Simulation summary

formation of NH2* and HI* from NH3* and I* on Al-terminated γ-TiAl(110); RPBE//rev-vdW-DF2 (remark: a lower minimum lies just before the saddle; only an estimate, as no saddle converged); barrier height from the separately adsorbed reactants 1.67 eV
the reaction CH3C(C)CHC(CH)CH3* + O* → CH3C(CH)CHC(C)CH2* + OH* on Ru(10-15); optB88-vdW//rev-vdW-DF2 (remark: the same calculation in rev-vdW-DF2 missed its lab check); barrier height from the separately adsorbed reactants 1.26 eV
MoCl(ad) + H(ad) → Mo(ad) + HCl(ad) on Mo(321); optB88-vdW//rev-vdW-DF2 (remark: the same calculation in rev-vdW-DF2 missed its lab check; probably too high; only an estimate, as no saddle converged; the top lies below the separated reactants or products); barrier height from the separately adsorbed reactants 2.40 eV
IrCl3* + H* → IrCl2* + HCl* on Ir(111); RPBE//rev-vdW-DF2 (remark: only an estimate, as no saddle converged); barrier height from the separately adsorbed reactants 0.90 eV
reaction Rh(Cp)* + H* → Rh* + CpH* on Rh(211); rev-vdW-DF2 (remark: this method missed its lab check; only an estimate, as no saddle converged); barrier height from the separately adsorbed reactants 0.86 eV
reaction between adsorbed Al(N(CH3)2)3 and adsorbed Ta(CH3)3Cl2 yielding Al(N(CH3)2)3Cl and Ta(CH3)3Cl adsorbates on aluminum-terminated Al3Ta(110); RPBE//rev-vdW-DF2 (remark: an adsorbed state has a lower form, perhaps behind a barrier); barrier height from the separately adsorbed reactants 1.56 eV
reaction Mo(OH)* + H* → Mo* + H2O* on Si-terminated hexagonal MoSi2(10-11); r2SCAN+rVV10//rev-vdW-DF2 (remark: the same calculation in rev-vdW-DF2 missed its lab check; the saddle is only one stage's, and another may be higher; DFT didn't follow the whole path); barrier height from the separately adsorbed reactants 1.99 eV